r2SCAN+rVV10 run on Rb2HgBr3Cl in Immm finished: mean Bader basin volume (Rb) = 30.2 Å³, mean Bader basin volume (Hg) = 19.6 Å³, mean Bader basin volume (Br) = 42.0 Å³, mean Bader basin volume (Cl) = 30.4 Å³
r²SCAN run on V7Ge in Pm-3 finished: mean Bader basin volume (V) = 12.6 Å³, mean Bader basin volume (Ge) = 18.5 Å³
r²SCAN run on MgNi₃Si₂ in P6₃/mmc finished: mean Bader basin volume (Mg) = 5.3 Å³, mean Bader basin volume (Ni) = 13.8 Å³, mean Bader basin volume (Si) = 13.3 Å³
r²SCAN run on Ti6AgSn in P-6m2 finished: states at Fermi level with spin-orbit coupling = 0.59 per eV per atom
r²SCAN run on Pa(SO₄)₂Br in P3̄m1 finished: distance to the next valence band = 0.00 eV
r²SCAN run on Ni₂IrCu₂Zn₂ in C2/m finished: quadrupole coupling size (Cu) = 12.7 MHz, highest NQR line (Cu) = 6.43 MHz, field gradient Vzz (Zn) = 3.26 ×10²¹ V/m², field gradient's asymmetry (Zn) = 0.57, quadrupole coupling size (Zn) = 9.62 MHz, highest NQR line (Zn) = 2.73 MHz
r2SCAN+rVV10 run on CaBr₂·4H₂O in P1̄ finished: hole mass (at 10° from [011]) = 0.92 m_e, hole mass (at 17° from [01−1]) = 6.8 m_e, hole mass (at 17° from a) = 25 m_e
r²SCAN run on ErZnGa in P63/mmc finished: absorption of a small sphere in water (400 to 700 nm) = 20 μm²/μm³, absorption of a small sphere in water (700 to 1350 nm) = 6.0 μm²/μm³